First-principles data

We ran harmonic transition-state theory on RPBE//rev-vdW-DF2 on HCN(ads) → CH(ads) + N(ads) on Si-terminated NbSi2(10-12) (remark: the surface itself rearranges; the barrier may be far too high, as the path may not begin at the reactant's lowest pose) and found that its log10(k_rev/s⁻¹) at 300 °C, per site at unit coverages is -0.8.
We ran harmonic transition-state theory on RPBE//rev-vdW-DF2 on the reaction BC* → B* + C* on Ni/Si-terminated NiSi(111) (remark: the surface itself rearranges) and found that its log10(k_rev/s⁻¹) at 300 °C, per site at unit coverages is 2.9.
When the reaction Hf(N(CH3)2)3(NH2)* → Hf(N(CH3)2)2(NH2)* + N(CH3)2* on Hf/N-terminated HfN(100) is calculated with harmonic transition-state theory on r2SCAN+rVV10//rev-vdW-DF2 (remark: the same calculation in rev-vdW-DF2 missed its lab check on barriers; the program warned about an electronic state), the log10(k_rev/s⁻¹) at 300 °C, per site at unit coverages is 5.7.
When the reaction Co(CH3CH(CH3)NCHCNCH(CH3)CH3)(iPr-dad)* → Co(iPr-dad)* + CH3CH(CH3)NCHCNCH(CH3)CH3* on Si-terminated CoSi2(111) (iPr-dad: 1,4-diisopropyl-1,4-diazabutadiene) is calculated with harmonic transition-state theory on optB88-vdW//rev-vdW-DF2 (remark: the same calculation in rev-vdW-DF2 missed its lab check on barriers; the barrier may be too low, as DFT didn't follow the whole path; the barrier may be far too high, as the path may not begin at the reactant's lowest pose; DFT didn't follow the whole path), the log10(k_rev/s⁻¹) at 300 °C, per site at unit coverages is -1.2.
When the reaction SiHF* → SiH* + F* on Si-terminated C54-TiSi2(111) precovered with 17.6 Si per nm² (1.36 nm² cell) is calculated with harmonic transition-state theory on RPBE//rev-vdW-DF2 (remark: the surface itself rearranges; the layer rearranges into a lower form than its reference; an adsorbed state may be short-lived; the layer has a lower arrangement that the search missed; the search may have missed a lower arrangement of the layer), the log10(k_rev/s⁻¹) at 300 °C, per site at unit coverages is 3.5.
When the reaction COH* → OH* + C* on Cu(111) is calculated with harmonic transition-state theory on optB88-vdW//rev-vdW-DF2 (remark: the same calculation in rev-vdW-DF2 missed its lab check on barriers; a lower minimum than the products' lies just after the saddle), the log10(k_rev/s⁻¹) at 300 °C, per site at unit coverages is 3.4.
When the loss of one H atom from adsorbed CH3C(CH3)C(CH3)CH3 to the Ru(0001) surface, leaving CH3C(CH2)C(CH3)CH3* and H* is calculated with harmonic transition-state theory on RPBE//rev-vdW-DF2, the log10(k_rev/s⁻¹) at 300 °C, per site at unit coverages is 5.8 and the log10 γ at 300 °C, γ = reaction probability per gas-surface collision is -14.3.
When the elementary step CH3CHC* + * → CH2CHC* + H* on tetragonal MoSi2(112) with Si termination is calculated with harmonic transition-state theory on rev-vdW-DF2 (remark: this method missed its lab check on barriers), the log10(k_rev/s⁻¹) at 300 °C, per site at unit coverages is 3.8.
We ran harmonic transition-state theory on optB88-vdW//rev-vdW-DF2 on bond scission in SiCl2I2* yielding SiClI2* + Cl* on Si-terminated TiSi(210) (axes chosen so that b < c < a) (remark: the same calculation in rev-vdW-DF2 missed its lab check on barriers; it probably has a faster way to split; no saddle was found on the path) and found that its log10(k_rev/s⁻¹) at 300 °C, per site at unit coverages is 4.4 and its log10 γ at 300 °C, γ = reaction probability per gas-surface collision is 0.0.
When the elementary step Mo(cyclo[CCHCHCHCH])(CO)2(NO)(ads) → Mo(CO)2(NO)(ads) + cyclo[CCHCHCHCH](ads) on the Mo(110) surface is calculated with harmonic transition-state theory on optB88-vdW//rev-vdW-DF2 (remark: the same calculation in rev-vdW-DF2 missed its lab check on barriers; the barrier may be far too high, as the path may not begin at the reactant's lowest pose; DFT didn't follow the whole path), the log10(k_rev/s⁻¹) at 300 °C, per site at unit coverages is -7.7.
We ran harmonic transition-state theory on RPBE//rev-vdW-DF2 on Zn(C2H5)* + RhF6* → Zn(C2H5)F* + RhF5* on Rh(111) (remark: the saddle is only one stage's, and another may be higher; a lower minimum than the products' lies just after the saddle; DFT didn't follow the whole path) and found that its log10(k_rev/s⁻¹) at 300 °C, per site at unit coverages is 4.1.
We ran harmonic transition-state theory on rev-vdW-DF2 on the reaction Al(CH3)(Cp)* → Al(CH3)* + (Cp)* on Al-terminated θ-CuAl2(001) (remark: this method missed its lab check on barriers) and found that its log10(k_rev/s⁻¹) at 300 °C, per site at unit coverages is 9.0.
When the C2H5* → CH3* + CH2* step on the Al-terminated (110) facet of γ-TiAl is calculated with harmonic transition-state theory on optB88-vdW//rev-vdW-DF2 (remark: the same calculation in rev-vdW-DF2 missed its lab check on barriers; a lower minimum than the products' lies just after the saddle), the log10(k_rev/s⁻¹) at 300 °C, per site at unit coverages is -0.5.
We ran harmonic transition-state theory on RPBE//rev-vdW-DF2 on the bond scission of adsorbed CH2NCH that gives CH2N* and CH* on Si-terminated WSi2(112) with the tetragonal crystal structure (remark: the surface itself rearranges; the barrier may be too low, as DFT didn't follow the whole path) and found that its log10(k_rev/s⁻¹) at 300 °C, per site at unit coverages is -6.6.
We ran harmonic transition-state theory on optB88-vdW//rev-vdW-DF2 on the surface reaction SiH2I2_ads → SiH2I_ads + I_ads on CoSi(100), Co/Si termination (remark: the same calculation in rev-vdW-DF2 missed its lab check on barriers; it probably has a faster way to split) and found that its log10(k_rev/s⁻¹) at 300 °C, per site at unit coverages is 8.2 and its log10 γ at 300 °C, γ = reaction probability per gas-surface collision is 0.0.
We ran harmonic transition-state theory on r2SCAN+rVV10//rev-vdW-DF2 on O2(a) → 2 O(a) over Ir(111) predosed with O to 9.7 atoms/nm² (1.03 nm² cell) (remark: the same calculation in rev-vdW-DF2 missed its lab check on clean surfaces' barriers; the barrier may be too high, as the path starts above the reactants' lowest state; the layer rearranges into a higher form than its reference, and a lower one may exist; the search may have missed a lower arrangement of the layer) and found that its log10(k_rev/s⁻¹) at 300 °C, per site at unit coverages is -2.4.
We ran harmonic transition-state theory on rev-vdW-DF2 on the reaction ring-C6* → chain-C6* on Ru/Si-terminated CsCl-type RuSi(110) (chain-C6: a chain of bare carbon atoms, ring-C6: a ring of bare carbon atoms) (remark: this method missed its lab check on barriers) and found that its 300 °C reverse rate constant, log10(k/s⁻¹) is -1.1.
When the surface reaction AlHCl_ads → AlCl_ads + H_ads on CoAl(110), Al/Co termination is calculated with harmonic transition-state theory on optB88-vdW//rev-vdW-DF2 (remark: the same calculation in rev-vdW-DF2 missed its lab check on barriers), the log10(k_rev/s⁻¹) at 300 °C, per site at unit coverages is 11.7.
When the reaction Sc(CH3NC(CH3)NCH2)* → Sc* + CH3NC(CH3)NCH2* on Al/Sc-terminated Al3Sc(111) precovered with 12.1 N per nm² (1.16 nm² cell) is calculated with harmonic transition-state theory on r2SCAN+rVV10//rev-vdW-DF2 (remark: the same calculation in rev-vdW-DF2 missed its lab check on clean surfaces' barriers; the surface itself rearranges; the layer rearranges into a higher form than its reference, and a lower one may exist; the layer has a lower arrangement that the search missed; counts from the reactant's rearranged layer; the top may be too high, as its layer is in a higher form than the reactant's; may include a further rebuilding of the surface; only an estimate, as no saddle converged), the log10(k_rev/s⁻¹) at 300 °C, per site at unit coverages is -5.2.
We ran harmonic transition-state theory on rev-vdW-DF2 on the reaction SiH3OC(CH3)(CHC(CH3)(O))* → SiH2OC(CH3)(CHC(CH3)(O))* + H* on Ni(111) (remark: this method missed its lab check on barriers; it probably has a faster way to split; no saddle was found on the path; further bonds break past the saddle) and found that its log10(k_rev/s⁻¹) at 300 °C, per site at unit coverages is -6.1 and its log10 γ at 300 °C, γ = reaction probability per gas-surface collision is 0.0.
When CHOH(ads) → HCO(ads) + H(ads) on Al-terminated Al3Ta(110) is calculated with harmonic transition-state theory on RPBE//rev-vdW-DF2 (remark: a lower minimum than the products' lies just after the saddle), the log10(k_rev/s⁻¹) at 300 °C, per site at unit coverages is 5.2.
We ran harmonic transition-state theory on RPBE//rev-vdW-DF2 on Ti(NH3)Br* → TiBr* + NH3* on N/Ti-terminated TiN(100) (remark: a lower minimum than the products' lies just after the saddle) and found that its log10(k_rev/s⁻¹) at 300 °C, per site at unit coverages is 10.9.
We ran harmonic transition-state theory on optB88-vdW//rev-vdW-DF2 on the reaction TaI2* + H* → TaI* + HI* on Si-terminated TaSi2(10-12) (remark: the same calculation in rev-vdW-DF2 missed its lab check on barriers) and found that its log10(k_rev/s⁻¹) at 300 °C, per site at unit coverages is 11.9.
When Al(CH3)2Cl(ads) → Al(CH3)2(ads) + Cl(ads) on Al-terminated Al3Ti(110) is calculated with harmonic transition-state theory on RPBE//rev-vdW-DF2 (remark: only an estimate, as no saddle converged), the log10(k_rev/s⁻¹) at 300 °C, per site at unit coverages is 11.5 and the log10 γ at 300 °C, γ = reaction probability per gas-surface collision is -3.0.